Calculated properties

Si2N2O in Cmc21, vacancy of Si next to interstitial H, charge -2, spin 1/2, about C1 symmetry, nucleus: Si with 1 O at 1.62 Å and 3 N at 1.69 to 1.75 Å, 1.69 Å from the atom with the most spin / PBEsol on HSE06 geometries (remark: the isotropic part lacks core polarization) / A_iso(²⁹Si) 27.2 MHz / axial spin-dipolar term b of the ²⁹Si A-tensor (A∥ = a_iso + 2b) -1.67 MHz
the fcc Cu(111) / 7 atomic planes of Ta-terminated rock-salt TaN(111) / 4 atomic planes of hcp Ru(0001) / fcc Cu(111) junction, listed from the bottom up, matched at 13:9:12:13 surface cells, strained by up to 1.6%, each crystal's close-packed rows turned from the last one's by 14° then 30° then 16°, the two leads aligned / r2SCAN meta-GGA (remark: an idealized interface; a lower structure may exist) / interfacial separation between Ru and the overlying Cu 2.28 angstrom / min. Ru-Cu bond distance (Ru to top Cu) 2.46 angstrom
HfO2(-111) (monoclinic, clean surface), C atom (bonded to 3 H and C; 1.9 Å above the adsorbate-free surface's top heavy atom; one of 2 alike) of intact adsorbed AlEt3, surface coverage 0.76 nm⁻² / r2SCAN ΔSCF on r2SCAN+rVV10 geometries (remark: its lab check passed, but had no case like this) / C 1s XPS binding energy referred to the vacuum level of the surface before adsorption and calibrated to a single measured peak 289.71 eV
(0001) surface of β-Si3N4 with NH2 and NH coverages of 6.0 and 6.0 nm⁻², surface N atom (bonded to 2 H and Si, and to Hf of the adsorbate; 0.1 Å above the adsorbate-free surface's top heavy atom) beside the adsorbed product of the step Hf-N-H* + AlMe3 → Hf-N-AlMe2* + CH4 (earlier: HfCl4 binds at N-H and loses Cl as HCl, then NH3 replaces the grafted group's Cl with NH2, releasing HCl (three times)), surface coverage 0.67 nm⁻² / r2SCAN ΔSCF on r2SCAN+rVV10 geometries (remark: its lab check passed, but had no case like this; the product may have lower forms) / N 1s XPS binding energy referred to the vacuum level of the surface before adsorption and calibrated to a single measured peak 402.52 eV / N 1s CLS relative to the substrate component 2.10 eV / N 1s initial-state shift vs. the substrate line 1.39 eV / final-state contribution to the N 1s core-level shift relative to the substrate peak 0.71 eV
gaseous tris(dimethylamino)silane (SiH(NMe2)3), N atom (bonded to 2 C and Si; one of 3 alike), isolated molecule / r2SCAN ΔSCF on r2SCAN+rVV10 geometries / vacuum-referenced N 1s core-level binding energy calibrated against one experimental peak 403.75 eV / ΔBE(N 1s) vs. gas-phase NH3 (reference N bonded to 3 H) -1.77 eV / N 1s XPS shift due to initial-state effects, relative to N with 3 bonded H neighbors in NH3 vapor -0.06 eV / electronic relaxation part of the nitrogen 1s XPS shift, referenced to N attached to 3 H in NH3 vapour -1.71 eV
the aqueous reaction H3PO4 + Zn(OH)(OIn(OH)2(H2O))(H2O)2 → Zn(OH)(OP(O)(OH)2)(H2O)2 + In(OH)3(H2O), undissociated molecules at 1 mol/L in pure water, no explicit solvent / ωB97M-V/C-PCM//B3LYP-D4 (remark: checked against only a few measurements) / G(products) − G(reactants) at 25 °C 21.3 kJ/mol
a 5-atom Rh cluster on bare RuO2(110), lowest form found, unreacted with the surface / DFT (PBEsol) (remark: the same calculation in r2SCAN+rVV10 missed its lab check; includes a change of the slab's own moment; the slab's magnetism may be an artefact) / energy per atom to break the cluster up completely into isolated adatoms on the surface 1.24 eV / dissociation energy for loss of one atom as an isolated adatom 1.74 eV
cyclo[C(CH2CH3)(O)CHCHCHCH](ads) → CH3CH2C(O)CHCHCHCH(ads) on Mo(110) / RPBE//rev-vdW-DF2 / E_a from the adsorbed reactant 0.82 eV
CH3C* on Ni/Si-terminated NiSi(111), 1.16 nm² of surface per periodic cell / optB88-vdW//rev-vdW-DF2 (remark: not checked against measurements; the surface itself rearranges; at best metastable in rev-vdW-DF2; a forced packing, past saturation) / average formation energy per adsorbate at a coverage of 11.2 nm⁻², relative to gas-phase CH4 and H2 2.70 eV
hybrid organosilica glass (SiCOH) with CH2 substituted for one in four bridging oxygens (simulation cell Si32C16O48H32), one CO molecule, at one cell's bottleneck, in a ring of 12 Si, 3 C and 9 O atoms, centred 1.73 Å from the nearest atom of the undisturbed glass, closest contact C to H 2.29 Å / transition-state theory on r2SCAN+rVV10 (remark: not checked against measurements; the glass is a bond-switching model; uncertain by an order of magnitude or more; a real film may be far more permeable) / cell-specific log10 permeability (mol/(m s Pa), dilute gas, T = 25 °C) -17.8 / cell-specific log10 permeability (mol/(m s Pa), dilute gas, T = 200 °C) -16.6 / cell-specific log10 permeability (mol/(m s Pa), dilute gas, T = 400 °C) -16.0
alpha-Al2O3 in R-3c, no. 167, H–H complex (H_i–H_i), charge -1, spin 1/2, about C1 symmetry, nucleus: Al with 6 O at 1.87 to 2.00 Å and 1 H at 1.91 Å, 1.91 Å from the atom with the most spin / PBEsol on HSE06 geometries (remark: this charge is never the stable one; the isotropic part lacks core polarization) / a_iso(²⁷Al) -16.5 MHz / axial hyperfine coupling constant b of ²⁷Al with A∥ = a + 2b 3.46 MHz
TiAl3 in I4/mmm, interstitial C, most stable site, C next to 4 Al and 2 Ti, C taken from CH4 with release of H2 / r2SCAN+rVV10 on rescaled r2SCAN geometries (remark: not checked against measurements) / solution energy E_sol excluding zero-point energy 1.59 eV / solution energy including r2SCAN zero-point energy 1.04 eV
otherwise H-saturated Ge(001)(2×1), reaction Ga(CH3)2* + H* → GaCH3* + CH4(g) (elimination from an adsorbed fragment; the group's CH3 leaves with the other site's H) at neighbouring atoms of two dimers in one row (Ge-Ga(CH3)2 and Ge-H), cell cross-section 2.56 nm² parallel to the surface / transition-state theory on r2SCAN+rVV10 (remark: not checked against measurements) / log10 of the rate constant in s⁻¹ at 300 °C -0.9 / log10 of the rate constant in s⁻¹ at 400 °C 1.2 / log10 of the rate constant in s⁻¹ at 500 °C 2.7
zinc-blende AlP in F-43m, Y on Al's site / DD-RSH-CAM (remark: a charge may not be stable) / highest stable charge state 2 e
GaInO4Zn in P2/m, no. 10, In vacancy (V_In), Ga and Zn ordered in rows, charge 0, spin 1/2, on the In site with 6 O at a mean 2.19 Å, about C1 symmetry, nucleus: O with 1 Ga at 1.87 Å and 2 Zn at 1.95 to 1.97 Å, 3.55 Å from the atom with the most spin / r2SCAN on HSE06 geometries (remark: the state is in doubt) / electric quadrupole interaction constant eQV_zz/h of O-17 2.79 MHz / integrated spin magnetization in the atom's Voronoi volume 0.018 electrons
hydroxylated (111) facet of bixbyite-structured In2O3 with 3.4 bridged OH groups/nm², band of the bend of OH bonded to three In (the lower in wavenumber of 2 such; one mode per cell) at the reacting site after the step O-H* + MoO2Cl2 → O-MoO2Cl* + HCl, cell covering 1.8 square nanometres / rev-vdW-DF2 (remark: such values missed their lab check in r2SCAN+rVV10; the product may have lower forms) / harmonic vibrational frequency 565 cm^-1
vapor-phase elimination of atomic O from MnO2Cl to give MnOCl / r2SCAN-D4//ωB97X-D3(BJ) (remark: not checked against measurements; a ground state's spin is unsure) / D_0 4.69 eV
HfNiP in Pnma, no. 62, geometry optimized at the r²SCAN level, axis convention b < a < c / HSE06 + Boltzmann transport with a constant mean free path (remark: the same calculation in r2SCAN missed its lab check; a component's sign depends on the scattering that is assumed) / ordinary R_H at 295 K (H ∥ a, low-field limit, negative if electron-like) 1.76 ×10⁻¹⁰ m³/C / initial slope dρ_H/dB of the ordinary Hall resistivity for B ∥ b at 295 K (negative if electron-like) 2.08 ×10⁻¹⁰ m³/C / 295 K low-field ordinary Hall coefficient (B along c, electrons negative, holes positive) 5.22 ×10⁻¹⁰ m³/C / ordinary R_H at 295 K (low-field limit, directional average, negative if electron-like) 3.02 ×10⁻¹⁰ m³/C
clean Cu(111) single-crystal surface, ordered monolayer of the thiol C12H23F3S (R-SH → RS* + ½ H2, R = 12,12,12-trifluorododecyl), areal density 3.64 nm⁻², 1-molecule supercell / r2SCAN+rVV10 on rev-vdW-DF2 geometries (remark: this kind of calculation missed its lab check; without the metal adatoms that real thiolates bind; such changes were mostly too negative) / work function difference (coated minus uncoated) 0.27 eV
amorphous In-Ga-Zn oxide (In:Ga:Zn = 1:3:2), O atom (bonded to 1 Ga and 2 Zn; 3.62 Å from the defect) at an O vacancy holding one H (charge +1; as H on metal; the missing O was bonded to 2 In and 1 Ga; nearest metals Ga at 1.8 Å, In at 2.1 Å, In at 2.2 Å, Ga at 3.1 Å and Ga at 3.2 Å) / r2SCAN meta-GGA (remark: such values missed their lab check; a learned potential made the glass) / ¹⁷O C_Q 4.39 MHz / quadrupolar asymmetry parameter η_Q 0.25
B–Sc pair replacing two host Al atoms at the 180° domain wall lying in the (10-10) plane of wurtzite (P6_3mc) AlN, zigzag IDB*, q = 0, defect sites (0.333, 0.667, 0) and (-0.333, 0.333, -0.5) in the nonpolar parent cell, 1 defect per 93 Å² / r2SCAN on r2SCAN+rVV10 geometries (remark: not checked against measurements) / binding energy between defect and domain wall, E_b > 0 for attraction 0.128 eV / absolute difference in defect energy between the two domains 0.085 eV
Si-N bond breaking by F⁻ (aqueous, SiO_xN_y cluster model Si(OSiH3)2(OH)-NHSiH3), associative pathway, 3 additional explicit waters, etchant concentration 1 mol/L / PBE0-D3(BJ)/SMD//B3LYP-D4 (remark: this method missed its lab check) / Gibbs free energy change for forming the third intermediate (adduct) from the isolated reactants at 25 °C 46.3 kJ/mol / free energy of the product complex with respect to the isolated reactants at 25 °C 6.8 kJ/mol
gas-phase electron-impact dissociative ionization GeF4(NH3) + e⁻ → F⁺ + GeF3(NH3) + 2e⁻ / B2GP-PLYP-D3(BJ)//ωB97X-D3(BJ) (remark: not checked against measurements) / thermodynamic threshold energy at 0 K 22.74 eV
an isolated pair of neutral He and Na atoms, lowest electronic state found, the interaction energy over the bare nuclei's repulsion / scalar-relativistic r2SCAN (remark: not checked against measurements) / screening function Φ(R = 2 Å) 0.00208 / screening function Φ(R = 2.2 Å) 0.00162 / screening function Φ(R = 2.4 Å) 0.00131 / screening function Φ(R = 2.6 Å) 0.00107 / screening function Φ(R = 2.8 Å) 0.000863 / screening function Φ(R = 3 Å) 0.000680